Simulation summary

Compound; Symmetry; Method; Remark; Result
triclinic W2HgZn3O8; P1; HSE06 hybrid DFT; -; theoretical energy band gap 1.97 eV
Au2AgCuIn2; C2; AM05; -; DOS near EF (about ±0.2 eV) 0.248 states/eV per atom
NaGaIn2I6; R-3; DFT (PBEsol); -; CBM effective mass 1.28 m₀
Heusler SnCo2Sc; -; HSE06 hybrid DFT; doubtful; formation energy from the elements -0.52 eV atom⁻¹